Compound & Symmetry & Case & Theory & Result \\
\hline
Pd$_3$Ni$_3$GeSi$_2$ & P$\bar{6}$ & - & SevenNet-0 (machine-learned potential) & lowest Γ-point phonon frequency excluding acoustic modes (imaginary reported as negative) 89.45 1/cm \\
WAu$_6$Sn & P4/mmm & - & optB86b-vdW & near-Fermi-level density of states (DOS, window half-width ≈ 0.2 eV) 0.767 states/eV per atom \\
MgZr$_2$Al & P4/mmm & - & HSE12s & calculated bandgap 0.0 eV \\
LuTiAl$_6$ & P4/mmm & - & SCAN & near-Fermi-level density of states (DOS, window half-width ≈ 0.2 eV) 0.335 states/eV per atom \\
Ti$_3$CN$_2$ & Cm & - & PET-OMAD-S (machine-learned potential) & volume per atom 10 Å^3/atom \\
CaNi4GeP2 & P4/mmm & - & AM05 & E$_f$ -0.7 eV per atom \\
CdHgZn$_2$Se$_4$ & Cm & -2% strain applied along the [100] axis & hybrid DFT (HSE06) & volume per atom 26 Å^3/atom \\
Fr$_2$CaCl$_4$ & I4/mmm & - & MS0 & volume per atom 37 Å^3/atom \\
BaIn$_2$P$_2$ & R$\bar{3}$m & - & LMBJ & m$_e$* 0.13 m₀ \\
PdNi$_2$AgSn$_2$ & Cmmm & +0.8% (100) biaxial strain & r²SCAN+SOC & near-Fermi-level density of states (DOS, window half-width ≈ 0.2 eV) 0.497 states/eV per atom; strain energy per atom 1.035 meV/atom; direction-averaged in-plane stress σ$_{ip}$ (positive for tension) 1.153 GPa \\
Pd$_2$In$_3$ & P$\bar{3}$m1 & - & DFT (LDA) & volume per atom 19 Å^3/atom \\
Mg$_2$Zn$_2$S$_3$Te & P3m1 & at 6 GPa & hybrid DFT (HSE06) & calculated lowest direct bandgap 1.179 eV \\